First-principles data

the Ca + Re system (two neutral atoms in free space) (lowest-lying electronic state obtained) was studied in scalar-relativistic r²SCAN, where its energy of the second-lowest electron configuration found relative to the lowest at r = 2.2 Å equals 0.58 eV and its energy of the second-lowest electron configuration found relative to the lowest at r = 2.4 Å equals 0.41 eV. An O atom (bonded to 3 Ga; 2.69 Å from the defect) at interstitial H (charge -1; as a hydroxyl; nearest metals Ga at 2.3 Å, Ga at 2.5 Å, Ga at 2.6 Å, Ga at 2.9 Å and Ga at 3.2 Å) in glassy Ga2O3 was studied in r2SCAN (remark: not checked against measurements; a learned potential made the glass; metals trap two of the electrons, and in HSE06 such forms are almost never as stable as charge +1; includes a lasting rearrangement of the glass; without the cell's charged background, about 0.2 eV higher per unit of positive charge; with the core hole its sign may differ), where its O 1s binding energy shift in the initial-state approximation, relative to the O mean in the pristine film equals -0.50 eV and its O 1s binding energy shift without final-state effects, relative to the same atom in the absence of the defect equals -0.58 eV. Within CCSD(T)//ωB97X-D3(BJ), the gas-phase dissociative electron attachment e⁻ + HfH3(SH) → HfH3⁻ + SH (remark: not checked against measurements; a ground state's spin is unsure; spin-contaminated) is found to have a reaction threshold energy from thermochemistry at 0 K of 3.70 eV. Within HSE06+D3(BJ)//r²SCAN+rVV10, a 2-atom Ru cluster on hydroxylated α-Al2O3(0001), with 15.3 bridging OH per nm² (lowest-lying isomer found, unreacted with the support) (remark: the same calculation in r2SCAN+rVV10 missed its lab check; rests on an intact structure that is metastable against reacting with the surface) is found to have an Eb/n relative to isolated adatoms (positive = attractive) of 1.04 eV and a detachment energy of one atom to an isolated adatom of 2.07 eV.